DFT results

With ωB97M-V//ωB97X-D3(BJ), we obtain for gaseous Cu(nacnac)(C2H4) (name: (N,N'-dimethyl-2,4-pentanediiminato)(ethylene)copper) a change in the cation's energy on relaxing from the neutral's geometry of -0.11 eV. Calculations on gaseous SbH2(OtBu) (name: (tert-butoxo)dihydridoantimony) with ωB97M-V//ωB97X-D3(BJ) (remark: the ion is at best metastable) yield a change in the cation's energy on relaxing from the neutral's geometry of -0.80 eV. With ωB97M-V//ωB97X-D3(BJ), we obtain for gaseous Zn(dmp)2 (name: bis(3-dimethylaminopropyl)zinc) a change in the cation's energy on relaxing from the neutral's geometry of -0.98 eV. With ωB97M-V//ωB97X-D3(BJ), we obtain for gaseous CoCp(PF3) (name: (cyclopentadienyl)(trifluorophosphine)cobalt) (remark: a ground state's spin is unsure) a change in the cation's energy on relaxing from the neutral's geometry of -0.41 eV. With ωB97M-V//ωB97X-D3(BJ), we obtain for gaseous Fe(NO)2 (name: dinitrosyliron) (remark: spin-contaminated) a change in the cation's energy on relaxing from the neutral's geometry of -0.47 eV and a change in the anion's energy on relaxing from the neutral's geometry of -0.05 eV. Calculations on gaseous Zr(GeH3)Cl3 (name: trichloro(germyl)zirconium) with ωB97M-V//ωB97X-D3(BJ) yield a change in the cation's energy on relaxing from the neutral's geometry (the cation is rearranged) of -0.72 eV. Calculations on gaseous Y(allyl)3 (name: tris(allyl)yttrium) with ωB97M-V//ωB97X-D3(BJ) yield a change in the cation's energy on relaxing from the neutral's geometry of -0.44 eV. With ωB97M-V//ωB97X-D3(BJ), we obtain for gaseous ZrCl3(hmds) (name: (bis(trimethylsilyl)amido)trichlorozirconium) a change in the cation's energy on relaxing from the neutral's geometry of -0.62 eV and a change in the anion's energy on relaxing from the neutral's geometry of -0.70 eV. With ωB97M-V//ωB97X-D3(BJ), we obtain for gaseous SMe (name: methanethiyl radical) a change in the cation's energy on relaxing from the neutral's geometry (the cation is rearranged) of -1.39 eV. Calculations on gaseous Ti(CH2Ph)Cl3 (name: (benzyl)trichlorotitanium) with ωB97M-V//ωB97X-D3(BJ) yield a change in the cation's energy on relaxing from the neutral's geometry of -0.37 eV and a change in the anion's energy on relaxing from the neutral's geometry of -0.49 eV. With ωB97M-V//ωB97X-D3(BJ), we obtain for gaseous SbCl3(thf) (name: trichloro(tetrahydrofuran)antimony) a change in the cation's energy on relaxing from the neutral's geometry of -0.78 eV and a change in the anion's energy on relaxing from the neutral's geometry (the anion is in loosely held pieces) of -1.61 eV. With ωB97M-V//ωB97X-D3(BJ), we obtain for gaseous Zr(NCO)(NMe2)3 (name: tris(dimethylamido)(isocyanato)zirconium) a change in the cation's energy on relaxing from the neutral's geometry of -0.83 eV.